DFT results

TaCu3Se2S2 (space group F-43m, No. 216), Hf(Ta) center / r2SCAN, against HSE06's band edges / deepest defect transition level, from the nearer of the VBM and CBM: 0.16 eV / dopant acceptor level above the VBM: 0.16 eV
InAgGeS4 (space group Pna2_1, No. 33), Ga(Ge) center / r2SCAN, against HSE06's band edges / deepest defect transition level, from the nearer of the VBM and CBM: 0.56 eV / EA − EV: 0.56 eV / classical capture barrier: 2.35 eV / acceptor PL peak energy: 1.52 eV
TlInS2-III (space group P63/mmc), Cd on In's site / a hydrogen-like model (on r2SCAN+rVV10's band mass) (remark: a hydrogen-like estimate) / deepest defect transition level, from the nearer of the VBM and CBM: 0.01 eV / dopant acceptor level above the VBM: 0.01 eV
GaBe2Hg2CuTe6 (space group P2_1, No. 4), H(i) center / r2SCAN+rVV10, against HSE06's band edges / deepest defect transition level, from the nearer of the VBM and CBM: 0.37 eV / donor level below the CBM: 1.06 eV / EA − EV: 0.37 eV / formation energy of interstitial H⁺ with the Fermi level at the valence band maximum: 1.41 eV
YTlTeSe (space group P6_3mc, No. 186), H(i) center / r2SCAN+rVV10, against HSE06's band edges / deepest defect transition level, from the nearer of the VBM and CBM: 0.14 eV / donor level below the CBM: 1.33 eV / EA − EV: 0.14 eV / formation energy of interstitial H⁺ with the Fermi level at the valence band maximum: 1.61 eV
AlCd2AgSe4 (space group I-42m, No. 121), As(Se) center / r2SCAN+rVV10, against HSE06's band edges / deepest defect transition level, from the nearer of the VBM and CBM: 0.84 eV / EA − EV: 1.02 eV / classical capture barrier: 0.39 eV / acceptor PL peak energy: 0.60 eV
AgPS (space group Pnma, No. 62), Pd(Ag) center / r2SCAN, against HSE06's band edges / deepest defect transition level, from the nearer of the VBM and CBM: 0.35 eV / EA − EV: 0.35 eV / classical capture barrier: 0.22 eV / acceptor PL peak energy: 0.38 eV
Al6In6SbAs11 (space group P1, No. 1), H(i) center / r2SCAN+rVV10, against HSE06's band edges / deepest defect transition level, from the nearer of the VBM and CBM: 0.65 eV / donor level below the CBM: 0.65 eV / EA − EV: 0.81 eV / formation energy of interstitial H⁺ with the Fermi level at the valence band maximum: 1.06 eV
β-SnSe, Sb(Se) center / a hydrogen-like model (on r2SCAN+rVV10's band mass) (remark: a hydrogen-like estimate) / deepest defect transition level, from the nearer of the VBM and CBM: 0.00 eV / Sb acceptor level above the valence band maximum: 0.00 eV
BeTe (space group P6_3mc, No. 186), Sb(Te) center / r2SCAN+rVV10, against HSE06's band edges / deepest defect transition level, from the nearer of the VBM and CBM: 0.57 eV / EA − EV: 0.57 eV / classical capture barrier: 4.26 eV / acceptor PL peak energy: 2.06 eV
Hf3Sc6Ag2Sr6Ba6Li4O24Te6 (space group Immm, No. 71), N(O) center / a hydrogen-like model (on r2SCAN's band mass) (remark: a hydrogen-like estimate) / deepest defect transition level, from the nearer of the VBM and CBM: 0.02 eV / dopant acceptor level above the VBM: 0.02 eV
ordered Hg0.5Zn0.5Se0.5S0.5 (space group R3m, No. 160), P(S) center / r2SCAN+rVV10, against HSE06's band edges / deepest defect transition level, from the nearer of the VBM and CBM: 0.39 eV / donor level below the CBM: 0.84 eV / dopant acceptor level above the VBM: 0.39 eV
AlGaCdSe4 (space group I-4, No. 82), Be(Al) center / r2SCAN+rVV10, against HSE06's band edges / deepest defect transition level, from the nearer of the VBM and CBM: 0.85 eV / dopant acceptor level above the VBM: 0.85 eV
ordered Ba0.75Sr2.25BiBr3 (space group R-3m, No. 166), H(i) center / r2SCAN, against HSE06's band edges / deepest defect transition level, from the nearer of the VBM and CBM: 0.65 eV / EA − EV: 0.65 eV / formation energy of interstitial H⁺ with the Fermi level at the valence band maximum: 0.99 eV
Ga4Al5Sb9 (space group P3m1), interstitial H / r2SCAN+rVV10, against HSE06's band edges / deepest defect transition level, from the nearer of the VBM and CBM: 0.36 eV / donor level below the CBM: 0.78 eV / EA − EV: 0.36 eV / formation energy of interstitial H⁺ with the Fermi level at the valence band maximum: 1.52 eV
In2CuPSe2 (space group I-4m2, No. 119), H(i) center / a hydrogen-like model (on r2SCAN+rVV10's band mass) (remark: a hydrogen-like estimate) / deepest defect transition level, from the nearer of the VBM and CBM: 0.01 eV / donor level below the CBM: 0.01 eV
SnPbK2Br2Cl4 (space group P1, No. 1), S(Cl) center / r2SCAN+rVV10, against HSE06's band edges / deepest defect transition level, from the nearer of the VBM and CBM: 0.77 eV / dopant acceptor level above the VBM: 0.77 eV
Ag2CaSiSe4 (space group I222, No. 23), H(i) center / a hydrogen-like model (on r2SCAN+rVV10's band mass) (remark: a hydrogen-like estimate) / deepest defect transition level, from the nearer of the VBM and CBM: 0.02 eV / EA − EV: 0.02 eV
As4S3 (space group Pnma, No. 62), P(S) center / r2SCAN+rVV10, against HSE06's band edges (remark: relaxed again to a volume 9% larger than its try's) / deepest defect transition level, from the nearer of the VBM and CBM: 1.35 eV / donor level below the CBM: 2.30 eV / EA − EV: 1.36 eV / classical capture barrier: 1.91 eV / acceptor PL peak energy: 1.18 eV
Ba4Pt2HfTiO12 (space group P63mc), K on Ba's site / r2SCAN+rVV10, against HSE06's band edges / deepest defect transition level, from the nearer of the VBM and CBM: 0.45 eV / dopant acceptor level above the VBM: 0.45 eV
La3Ga5SnO14 (space group P321), Zn on Ga's site / r2SCAN, against HSE06's band edges / deepest defect transition level, from the nearer of the VBM and CBM: 1.33 eV / dopant acceptor level above the VBM: 1.33 eV
Ag2CdSnSe3S (space group Cm), Pd on Ag's site / r2SCAN+rVV10, against HSE06's band edges / deepest defect transition level, from the nearer of the VBM and CBM: 0.30 eV / donor level below the CBM: 0.52 eV / classical capture barrier: 0.17 eV / acceptor PL peak energy: 0.34 eV
AlBe2Zn12Mg4CuTe20 (space group P1, No. 1), Li(Zn) center / a hydrogen-like model (on r2SCAN's band mass) (remark: a hydrogen-like estimate) / deepest defect transition level, from the nearer of the VBM and CBM: 0.10 eV / EA − EV: 0.10 eV
GaSBr (space group Pca2_1, No. 29), P(S) center / r2SCAN+rVV10, against HSE06's band edges / deepest defect transition level, from the nearer of the VBM and CBM: 1.43 eV / donor level below the CBM: 3.02 eV / dopant acceptor level above the VBM: 1.43 eV